Simulation summary

[r2SCAN+D3(BJ)-ATM] Ca2In4SO7 in R3m: hole effective mass m_h* harmonically averaged over directions = 0.975 m0
[LDA] Sb2S2Se in R-3m: hole effective mass m_h* harmonically averaged over directions = 0.509 m0
[r²SCAN] ordered Hg0.4Zn0.6S0.2Se0.8 in R3m: hole effective mass m_h* harmonically averaged over directions = 0.170 m0
[rVV10] La2YF3Br6 in C2/m (remark: doubtful): hole effective mass m_h* harmonically averaged over directions = 1.857 m0
[vdW-DF3-opt2] YAlO2S in P4mm (remark: doubtful): hole effective mass m_h* harmonically averaged over directions = 0.786 m0
[MS-PBEl] ordered Ba0.25Sr0.75HAs in Imm2: hole effective mass m_h* harmonically averaged over directions = 0.545 m0
[mBEEF] BaSrLuAsO6 in F-43m (remark: doubtful): hole effective mass m_h* harmonically averaged over directions = 1.557 m0
[r2SCAN+SOC] ordered In0.125Ga0.125Al0.75N in P3m1: hole effective mass m_h* harmonically averaged over directions = 0.818 m0
[r²SCAN] ordered Rb0.5Cs0.5YS2 in P-6m2: hole effective mass m_h* harmonically averaged over directions = 0.820 m0
[GGA-PBEsol] HfAuIn in F-43m: hole effective mass m_h* harmonically averaged over directions = 0.534 m0
[GGA-PBEsol] Y2ScAu3O6 in C2/m (remark: doubtful): hole effective mass m_h* harmonically averaged over directions = 0.449 m0
[LDA] ordered Mg0.25Cd0.5Hg0.25S0.25Se0.75 in Pm: hole effective mass m_h* harmonically averaged over directions = 0.210 m0, Voigt–Reuss–Hill shear modulus = 14.09 GPa, VRH-averaged elastic modulus E = 39.29 GPa, maximum zone-centre vibrational frequency of the computational cell = 335.0 cm-1, mixing energy relative to Cd3HgSSe3 and Mg3HgSSe3 in the Amm2 structure = -3.027 meV per atom, polycrystalline Poisson's ratio ν (Hill average) = 0.395